First-principles data

dissociative electron attachment to gas-phase SnF2(OH)2 producing SnF2(OH)⁻ and OH; ωB97M-V//ωB97X-D3(BJ) (remark: not checked against measurements); thermochemical threshold energy at 0 K: -0.09 eV